Simulation summary

formula	symmetry	system	method	electronic density of states near the Fermi level (within about 0.2 eV) [states/eV per atom]
Ru2Ta3	R-3m, rhombohedral	on the lattice of Mo3Ru2	GGA-PBEsol	1.187
Ta	Fd-3m	-	r2SCAN+SOC	1.038